Computed values

At the DFT-HSE06 level, lithium at the germanium position in rutile GeO$_{2}$ (P4$_{2}$/mnm, no. 136) shows a distance from the Li atom to its nearest neighbour, O (charge +1) of 1.92 Å, a displacement of the Li atom from the lattice site (charge +1) of 0.04 Å, a distance from the Li atom to its nearest neighbour, O (charge 0) of 1.89 Å, a displacement of the Li atom from the lattice site (charge 0) of 0.09 Å, a distance from the Li atom to its nearest neighbour, O (charge -2) of 1.91 Å and a displacement of the Li atom from the lattice site (charge -2) of 0.08 Å.